Simulation summary

DFT (r2SCAN) predicts that TiCo in Pm-3m, no. 221 (remark: doubtful) has a magnetic moment per atom of 0.4 μB/atom.
DFT (r2SCAN) predicts that Mn2Sb2Te5 in P-3m1 (+4.5% shear strain between [1-100] and [0001]) has a magnetic moment per atom of 1.1 μB/atom.
DFT-PBE gives Ni3FeB4 in Cm, no. 8 (+2.25% shear strain between [010] and [001]) a magnetic moment per atom of 0.1 μB/atom.
hybrid DFT (HSE06) gives MoBaP2O8 in C2/m, no. 12 (+2% uniaxial strain along [001]) a magnetic moment per atom of 0.2 μB/atom.
DFT-PBEsol gives Al4NiCo2Ir in Pmmm, no. 47 (-0.75% biaxial strain in the (001) plane) a magnetic moment per atom of 0.1 μB/atom.
DFT (r2SCAN) gives Fe13Co3 in P4/mmm (+3% biaxial strain in the (001) plane) a magnetic moment per atom of 2.5 μB/atom.
WC gives Al2TiLa3O9 in P4/mmm, no. 123 a magnetic moment per atom of 0.0 μB/atom.
DFT-PBE gives Ta3Mn3Sb2 in Pmm2 (+2.4% biaxial strain in the (010) plane) a magnetic moment per atom of 0.7 μB/atom.
DFT-PBEsol predicts that K2MoCl6 in Fm-3m (+2.25% biaxial strain in the (111) plane, other dimensions held) has a magnetic moment per atom of 0.2 μB/atom.
DFT-PBE gives CrVO3 in R32 (+2% biaxial strain in the (0001) plane) a magnetic moment per atom of 0.0 μB/atom.
DFT-PBEsol gives NiFe in Pmmn (-1% biaxial strain in the (001) plane) a magnetic moment per atom of 1.6 μB/atom. Measurements on unstrained Fe0.5Ni0.5 (alloy, Fm-3m) find a saturation moment per atom of 1.56 μB (single crystal, 300 K, disordered, volume magnetization).
PW91 predicts that NiCo2Ru3 in P-3m1, no. 164 (on the lattice of Fe3Co2Ni) has a magnetic moment per atom of 0.4 μB/atom.